| Crystal | Space group | Theory | Result |
|---|---|---|---|
| MgCdS$_2$ | P4/mmm | r²SCAN shifted to the HSE06 gap | calculated optical absorption onset relative to E$_g$ 1.34 eV; energy at which direct absorption first reaches 10 per micrometre 4.05 eV; α$_{dir}$(589 nm) 0.00 per μm; limiting efficiency of a 0.5-micrometre-thick solar cell based on the direct absorption spectrum 3.9 % |
| La3Ag2Au4 | C2/m | r2SCAN | plasma frequency ω$_p$ 4.20 eV; root-mean-square Fermi velocity 4.70 ×10⁵ m/s; electrical resistivity times electron MFP 14.2 ×10⁻¹⁶ Ω m²; ω$_p$,min 3.57 eV; maximum Drude plasma frequency 4.58 eV; ρλ product along the best axis 12.1 ×10⁻¹⁶ Ω m² |
| Tl$_2$IrBr$_2$Cl$_4$ | C2/m | r²SCAN+rVV10 | plasma frequency ω$_p$ 1.44 eV; root-mean-square Fermi velocity 1.84 ×10⁵ m/s; electrical resistivity times electron MFP 45.7 ×10⁻¹⁶ Ω m²; ω$_p$,min 1.39 eV; maximum Drude plasma frequency 1.49 eV; ρλ product along the best axis 44.5 ×10⁻¹⁶ Ω m² |
| SrBi$_5$O$_9$ | P1 | r²SCAN+rVV10 | B/G ratio 2.44; P-wave velocity V$_P$ 3.23 km s⁻¹; transverse elastic wave velocity v$_t$ 1.66 km s⁻¹; average elastic wave velocity v$_m$ 1.86 km s⁻¹; Debye temperature T$_D$ 216 K; κ$_L$,min 0.55 W m⁻¹ K⁻¹ |
| Y$_2$Ru$_5$B$_4$ | Fmmm | r2SCAN | C11 316 GPa; C12 160 GPa; C13 92.7 GPa; C22 279 GPa; C23 166 GPa; C33 344 GPa |
| AlCl₄Hg₂Tl | P1, no. 1 | r²SCAN+rVV10 | atomic volume 28.4 Å3/atom |
| BaRhIrAs$_2$ | I$\bar{4}$m2 | r2SCAN | perceptual lightness L* 68; a* value 2; b* 2; chroma (C*$_{ab}$) 3 |
| In5Ge | Cmmm | r2SCAN | distance between the nearest indium and germanium atoms 3.03 Å; first-neighbor distance r(In–In) 3.13 Å |